DFT results

RPBE run on Ti2N in I4_1/amd, (001) slab, 6.5 Å thick layer (remark: doubtful: it includes the strain energy of another functional's geometry) finished: E_surf = 1.60 J m⁻²
PBEsol run on AgCu6 in C2/m, (001) slab, 5.7 Å thick layer finished: E_surf = 2.00 J m⁻²
SevenNet-l3i5 (machine-learned potential) run on AgCuAl2O4 in P-6m2, (11-20) slab, 5.8 Å thick layer finished: E_surf = 1.03 J m⁻²
EAM (force field) run on CuAl3 in C2/m, (010) surface, 8.4 Å film finished: E_surf = 1.26 J m⁻²